Simulation summary

Compound	Space group	System	Method	Remark	Result
the reaction Al(EtCp)(CH3)2* → Al(CH3)2* + (EtCp)* on Al-terminated Ni2Al3(10-11)	-	-	harmonic transition-state theory on RPBE//rev-vdW-DF2	an adsorbate's ring lies on the surface, and has nearly left its metal	log10 of the forward rate constant in s⁻¹ at 200 °C 7.9; log10 of the forward rate constant in s⁻¹ at 300 °C 8.6; log10 of the forward rate constant in s⁻¹ at 400 °C 9.0
fluorine-terminated m-HfO₂(001) with a bridging F density of 7.6 nm⁻²	-	Cl atom (bonded to B, and to Hf of the surface) of intact adsorbed BCl3, adsorption density 0.95 nm⁻²	HSE06 ΔSCF on r2SCAN+rVV10 geometries	not checked against measurements; one of several forms of this termination; the surface is metastable, as it has a lower form; partly dissociated, with a bond stretched by over 18%	Cl 2p3/2 binding energy shift relative to Cl bonded to B in gas-phase BCl₃ -2.46 eV
dissociation of adsorbed NiCl₂ into NiCl* and Cl* on Ni-terminated δ-Ni₂Si(100) (lattice parameters b < a < c) bearing 11.5 H atoms per nm²	-	lateral cell area: 1.05 nm²	r2SCAN+rVV10//rev-vdW-DF2	the same calculation in rev-vdW-DF2 missed its lab check on clean surfaces' barriers; the layer rearranges into a higher form than its reference, and a lower one may exist	Ea of the reverse step, with the products adsorbed apart as the reference 1.02 eV
CuCl (110) surface	-	reaction Cu* + Cl* + CH4(g) → Cu vacancy + Cu(CH3)(g) + HCl(g) at a top Cu atom (originally bonded to 3 Cl), A = 1.60 nm² per surface cell	ωB97M-V//r2SCAN+rVV10	r2SCAN+rVV10 missed its lab check on which materials etch; the whole slab distorted, so it may not be the real surface	overall energy of reaction per atom etched 4.30 eV
a-Si₂N₂O with coverages of 1.7 nm⁻² for NH₂, 3.4 nm⁻² for OH and 3.4 nm⁻² for NH	-	etch step (*N)(*O)2SiF + HF(g) + H2O(g) → (*N)(*O)SiF2 + *OH + H2O(g) (HF breaking the Si-O back bond, with H2O as the proton's relay), reacting Si with initial Si–F 1.59 Å, Si–O 1.62 and 1.62 Å and Si–N 1.70 Å, 1.62 Å bond cleaved, 1.18 nm² supercell	HSE06-D3(BJ)//r2SCAN+rVV10	not checked against measurements; its edge-sharing tetrahedra may be unusually reactive; one patch of a glass that a learned potential made; one site of one small amorphous model; the surface is metastable, as it has a lower form	relative energy of the separated products (separated reactants = 0) -0.13 eV; ΔE_rxn from isolated reactants to adsorbed products (before desorption) -0.73 eV
hydroxylated m-ZrO₂(-111) at a bridging OH coverage of 4.5 nm⁻²	-	C atom (bonded to 2 H, O and C) of intact adsorbed BuOH, adsorption density 0.75 nm⁻²	r2SCAN ΔSCF on r2SCAN+rVV10 geometries	its lab check passed, but had no case like this; a bond of the surface opens	C 1s binding energy (referenced to the vacuum level of the adsorbate-free surface, calibrated to one measured line) 291.11 eV
GaAs (F-43m) with Ca on 3.12% of the Ga sites (6.9×10²⁰ cm⁻³)	-	periodic array of neutral dopants, at the undoped r2SCAN lattice, no spin-orbit coupling	TASK on r2SCAN geometries	not checked against measurements; the mass is rough, as the band is strongly mixed	Fermi-surface band velocity as a fraction of the undoped band's, corrected for folding by the dopant superlattice 0.73
aqueous [WO2(C2H3O2)(OH)(H2O)2]	-	distorted octahedral, singlet, ligand bound by 1 carboxyl O; ligand, in any protonation state: acetate	B3LYP-D4/C-PCM with no outer waters	-	highest normal-mode frequency (harmonic) 3815 cm^-1
GaF3(01-12) at its fivefold site	-	reaction Ga* + 3 F* + 2 HBr(g) → Ga vacancy + GaFBr2(g) + 2 HF(g) at a top Ga atom (originally bonded to 5 F), 2.01 nm² cell	rev-vdW-DF2//r2SCAN+rVV10	r2SCAN+rVV10 missed its lab check on which materials etch	overall energy of reaction per atom etched 2.67 eV
an O vacancy with added H near the interface of amorphous Al2O3 on β-Ga2O3(-201)	-	3.3 Å into the β-Ga2O3 from interface 1	HSE	one site in one model; not checked against measurements	binding energy (positive if bound) relative to interstitial H 4.3 Å into the β-Ga2O3 (Fermi level at the CBM of β-Ga2O3) 1.11 eV
transition state of the gas-phase silylation Ni(dmap)2 + SiH2Cl2 → Ni(SiHCl2)(dmap) + Hdmap	-	triplet path, step 1 of 2; Hdmap: 1-dimethylamino-2-propanol, dmap: 1-dimethylamino-2-propoxide	ωB97X-V	-	magnitude of ν_imag 1029 cm^-1; nickel–chlorine interatomic distance for the additional bond joining the reactants 2.67 Å; Mayer bond index of the additional Ni–Cl bond joining the two reactants 0.27; Hirshfeld partial charge summed over the first reactant's atoms 0.16 e; α minus β electron population on the first reactant's atoms 1.98
bixbyite Y₂O₃	-	Fe-on-Y substitution (Fe_Y), Y site, CN = 6 (O), d_avg = 2.28 Å, M = 4 μB (q = -1), 3 μB (q = -2), metastable at q = -1	DD-r2SCAN	-	(2-/1-) double acceptor level above the valence band 6.05 eV; (2-/1-) double acceptor level below the conduction band 0.77 eV
a-InGaZnO (In:Ga:Zn = 3:1:1)	-	O atom (bonded to 3 In and 1 Zn at 2.16 to 2.22 Å), undefected host, quenched structure no. 5	r²SCAN	such values missed their lab check; a learned potential made the glass	¹⁷O quadrupole coupling constant (C_Q) -2.98 MHz; EFG asymmetry parameter η 0.33
gaseous MoOBr	-	name: bromooxomolybdenum	binary-encounter-Bethe (BEB) theory on G0W0 levels//ωB97X-D3(BJ)	not checked against measurements	σ_ion (total, electron impact, 70 eV) 10.9 Å²; σ_ion (total, electron impact, 100 eV) 10.5 Å²; σ_ion (total, electron impact, 200 eV) 8.32 Å²; σ_ion (total, electron impact, 500 eV) 4.90 Å²; σ_ion (total, electron impact, 1000 eV) 2.97 Å²
intact Si–O bond near the interface of HfO₂/SiO₂ on Si₀.₇₅Ge₀.₂₅(001) strained to match Si	-	1.7 Å into the amorphous SiO2 from interface 1, the upper (001) face of Si0.75Ge0.25 against SiO2, total charge 0, reaction: among the atoms of Si-O + H2O, a step that breaks Hf-O and O-H and forms O-H and Si-O	r2SCAN+rVV10	one path at one site in one model; an end point may not be fully relaxed; not checked against measurements	EIS relative to neutral site + H₂O(g) -1.84 eV; energy of the final state with respect to the neutral site plus free H₂O 0.53 eV
bare Si(100), with buckled dimers (p(2×2))	-	surface Si atom (bonded to 3 Si, and to N of the adsorbate; 0.4 Å below the adsorbate-free surface's top heavy atom) beside reacted SiH2(NEt2)2 (split into C4H12NSi (on Si) and C4H10N (on Si)), coverage 0.42 per nm²	PBEsol ΔSCF on r2SCAN+rVV10 geometries	its lab check passed, but had no case like this; other products may be lower	Si 2p3/2 binding energy (referenced to the vacuum level of the adsorbate-free surface, calibrated to one measured line) 105.16 eV; Si 2p3/2 binding energy shift relative to the substrate peak 0.82 eV
loss of a C atom from CHC* to the Al/Ru-terminated RuAl(110) surface, leaving CH* + C*	-	-	harmonic transition-state theory on optB88-vdW//rev-vdW-DF2	the same calculation in rev-vdW-DF2 missed its lab check on barriers	log10 of the forward rate constant in s⁻¹ at 200 °C 0.7; log10 of the forward rate constant in s⁻¹ at 300 °C 2.8; log10 of the forward rate constant in s⁻¹ at 400 °C 4.4; 300 °C reverse rate constant per site at unit coverages, log10(k/s⁻¹) -1.4
bare NiSi(010), in the setting Pnma, whose b is the shortest axis	-	O atom (bonded to C, and to Si of the surface) of intact adsorbed HCHO, coverage 0.89 per nm²	PBEsol ΔSCF on r2SCAN+rVV10 geometries	its lab check passed, but had no case like this; the thin slab distorts; the surface is metastable, as it has a lower form	O 1s binding energy (referenced to the Fermi level, calibrated to one measured line) 531.21 eV
wurtzite GaN	P6₃mc, no. 186	pair made of a P-on-N substitution and a Ca-on-Ga substitution (P_N–Ca_Ga), total spin moment of 0 μB in the +1 charge state and 1 μB in the 0 charge state, with a metastable structure in the +1 charge state	HSE06 + one-dimensional multiphonon theory	it has rearranged away from the named sites; the carrier changes its orbital on the way; one vibration describes it poorly; from an extrapolated curve; other routes probably dominate; such values missed their lab check badly, and real capture can be far faster	electron capture cross section by direct multiphonon emission at 300 K for the defect in charge state +1 2e-15 cm²; electron capture cross section by direct multiphonon emission at 150 K for the defect in charge state +1 1.2e-15 cm²; electron capture cross section by direct multiphonon emission at 450 K for the defect in charge state +1 2.4e-15 cm²; electron capture coefficient Cn at 300 K by direct multiphonon capture, initial charge state +1 5.3e-08 cm³/s; activation energy of the electron capture cross-section near 300 K, charge state +1 0.02 eV; direct NMP hole capture cross section, 300 K, charge state 0 3.9e-21 cm²
BiSbTe₃	P2/m, no. 10	interstitial Au atom (Auᵢ), chemically ordered alloy, elemental reservoirs (Δμi = 0 for all species)	r2SCAN+rVV10 with HSE06 band edges	an unsure finite-size correction; a lower state may be missing; not checked against measurements	formation energy (EF = Eg/2) 0.82 eV; favored charge state for the Fermi level at the gap center 1 e
beta-Ga2O3	C2/m	Rh on Ga's site, on the Ga site with 6 O neighbours at a mean 2.00 Å, net spin 2 μB at charge +2 and 1 μB at charge +1	HISS + one-dimensional multiphonon theory with HSE06 coupling	the host also self-traps holes; the repulsion is overstated; such values missed their lab check badly, and real capture can be far faster	direct NMP hole capture cross section, 300 K, charge state +1 1.6e-21 cm²
reaction W((CH3)3CN)2(N(CH3)2)2* → W((CH3)3CN)(N(CH3)2)2* + (CH3)3CN* on Si-terminated tetragonal WSi2(112)	-	-	harmonic transition-state theory on optB88-vdW//rev-vdW-DF2	the same calculation in rev-vdW-DF2 missed its lab check on barriers	log10 of the forward rate constant in s⁻¹ at 200 °C -9.3; log10 of the forward rate constant in s⁻¹ at 300 °C -5.5; log10 of the forward rate constant in s⁻¹ at 400 °C -2.8; 300 °C reverse rate constant per site at unit coverages, log10(k/s⁻¹) -14.5; common logarithm of the reaction probability per molecule striking the surface from the gas at 300 °C -1.1
antipolar orthorhombic (Pbca) HfO2 with Al on 6.25% of the cation sites and Ta on 6.25% of the cation sites	-	clamped to the polar phase's (001) plane at 0% biaxial strain, in its own lowest orientation, one quasi-random Hf28Al2Ta2O64 cell	HSE06 on r2SCAN+rVV10 geometries	not checked against measurements	highest occupied level relative to that of the polar Pca2_1 film, aligned at the anions -0.04 eV; conduction-band offset relative to the polar Pca21 film (anion-aligned) -0.16 eV
the gas-phase ligand exchange WH(O)F3 + SiH4 → WH2(O)F2 + SiH3F	-	-	PW6B95-D3(BJ)//ωB97X-D3(BJ) (ωB97X-V for some structures)	not checked against measurements; part of the path wasn't followed, so the barrier may be higher	enthalpy of activation at 298 K (singlet pathway, from separated reactants) 63.4 kJ/mol